Task: estimate the harmonic transition-state theory on RPBE//rev-vdW-DF2 result for the reaction CH₃CH(CH₃)OH* → CH₃C(CH₃)OH* + H* on Ru(0001) precovered with 0.6 p-cymene per nm² (1.59 nm² cell, cymene: p-cymene) (remark: may be too fast, as any rise to the separated fragments isn't counted; the reactant is unbound in this method, so this means little).
Answer: log10 of the forward rate constant in s⁻¹ at 200 °C 1.2, log10 of the forward rate constant in s⁻¹ at 300 °C 3.1 and log10 of the forward rate constant in s⁻¹ at 400 °C 4.5

Q: What does LAK on r²SCAN geometries give for the nearest metal to an H on metal at interstitial H (charge -1) in amorphous In-Ga mixed oxide with a molar In-to-Ga ratio of 1:5 (remark: such values missed their lab check; a learned potential made the glass; some sites include a lasting rearrangement of the glass; most sites probably have a lower form)?
A: The gallium-71 quadrupolar coupling magnitude C_Q averaged across 29 sites where the atom is gallium is 22.9 MHz, the lower end of the range of unsigned ⁷¹Ga quadrupole couplings C_Q at 29 such gallium sites is 6.3 MHz, the absolute ⁷¹Ga C_Q (highest of 29 sites where that metal is Ga) is 36.2 MHz, the standard deviation (1σ) of the magnitude of the ⁷¹Ga quadrupolar coupling constant C_Q over 29 sites where that atom is Ga is 9.8 MHz, the average absolute C_Q of ⁷¹Ga, 14 sites with 3 O and 1 H neighbours is 25.6 MHz and the average absolute C_Q of ⁷¹Ga, 11 sites with 4 O and 1 H neighbours is 21.9 MHz.

Q: What does r²SCAN ΔSCF on r²SCAN+rVV10 geometries give for a surface Ir atom (bonded to 9 Ir, and to N of the adsorbate; 0.1 Å above the adsorbate-free surface's top heavy atom; one of 2 alike) beside the adsorbed product of the step NH2* → NH* + H* (earlier: NH2 is adsorbed alone) on clean Ir(111) (adsorbed at a surface density of 0.98 × 10¹⁴ per cm²) (remark: the product may have lower forms)?
A: The BE(Ir 4f7/2) relative to the Fermi edge with single-line experimental calibration is 60.62 eV, the binding energy offset of the iridium 4f7/2 photoemission peak from the substrate's own peak is -0.19 eV, the Ir 4f7/2 core-level shift excluding final-state screening, relative to the same line of the substrate is -0.24 eV and the ΔBE_final(Ir 4f7/2) vs. substrate peak is 0.05 eV.

Q: What does LDA + Kubo-Greenwood on PBEsol geometries give for random substitution of copper by ruthenium in Al₂Cu [I4/mcm, No. 140] (2.9 defects per 100 lattice sites, i.e. 9% of the Cu sublattice, static lattice, directionally averaged)?
A: The residual electrical resistivity is 18.2 μΩ·cm and the ratio of residual resistivity ρ0 to defect content is 6.4 μΩ cm per % of sites.